Simulation summary

the gas-phase dissociation AlMe(OMe) → AlMe + OCH3 | CCSD(T)//ωB97X-D3(BJ) (remark: not checked against measurements) | energy required to break the bond at T = 0 K 3.38 eV